DFT results

Sb2AsS2 (space group C2/m), (20-1) surface, slab: large / the study of adsorption in HSE06 (starting from r2SCAN+rVV10's structures) / energy of adsorption of N$_{2}$ from the Heyd–Scuseria–Ernzerhof (HSE06) functional: -0.05 eV